* amorphous Al₂O₃ film surface with an areal OH density of 7.2/nm², reaction [C6H5N]H* + InCp → [C6H5N]In* + CpH (InCp = (cyclopentadienyl)indium) at a full inhibitor layer of aniline (bound by aniline + OH* → C6H6N* + H2O; 4.5 per nm²), less one molecule per cell,, 1.11 nm² surface unit cell: r2SCAN+rVV10 (remark: not checked against measurements; one patch of a glass that a learned potential made; the slab has a lower form) ΔETS (vs. separated reactants) 0.98 eV, surface reaction barrier starting from the adsorbed state 1.43 eV, reaction energy with the products still adsorbed, referenced to the separated reactants 0.46 eV, energy of the separated products relative to the separated reactants 0.99 eV
* clean Cu(111) surface, reaction [C4H9S]* + SiH(NMe2)3 → NMe2* + [C4H9S]SiH(NMe2)2 (SiH(NMe2)3 = tris(dimethylamino)silane) at a full inhibitor layer of butanethiol (bound by BuSH → C4H9S* + ½ H2; 6.1 per nm²), less one molecule per cell,, 1.48 nm² surface unit cell: optB88-vdW//r2SCAN+rVV10 (remark: not checked against measurements; from a constrained structure, not a true saddle) ΔETS (vs. separated reactants) 2.82 eV, surface reaction barrier starting from the adsorbed state 3.54 eV
* clean TiN (100) facet, reaction MoCl5 → MoCl4* + Cl* at a full inhibitor layer of imidazole (bound by imidazole → C3H3N2* + ½ H2; 3.9 per nm²), 1.78 nm² surface unit cell: rev-vdW-DF2//r2SCAN+rVV10 (remark: not checked against measurements; from a constrained structure, not a true saddle) ΔETS (vs. separated reactants) -1.55 eV, ΔE‡ shift of the TS level by the inhibitor (inhibited − uninhibited, best site on each) 3.28 eV
* clean Ru(0001) surface, reaction Ru(tmm)(CO)3 → Ru(tmm)(CO)2* + CO* (Ru(tmm)(CO)3 = tricarbonyl(trimethylenemethane)ruthenium) at a full inhibitor layer of octylphosphonic acid (bound by OctPO3H2 → PC8H18O3* + ½ H2; 5.7 per nm²), 1.57 nm² surface unit cell: optB88-vdW//r2SCAN+rVV10 (remark: not checked against measurements; a surface atom is drawn up, over an unknown barrier; an inhibitor lifts off the surface, over an unknown barrier; includes a rearrangement of the surface; other bonds change too; the top may be a constrained point on the way into the layer) ΔETS (vs. separated reactants) 6.93 eV, ΔE‡ shift of the TS level by the inhibitor (inhibited − uninhibited, best site on each) 10.08 eV